Crystal; Symmetry; Theory; Relative change in magnetic moment per unit volumetric strain, (dM/M)/(dV/V); Bulk modulus (K) [GPa]
AuRhNiSc; Pmmm; r²SCAN; 1.26; 170
Cr2HfS4; C2/m; r²SCAN; 0.90; 72.6
Ti₃Mg; P6̄m2; r²SCAN; 10.0; 80.1
InNiGd; P6̄2m; r²SCAN; 0.13; 89.4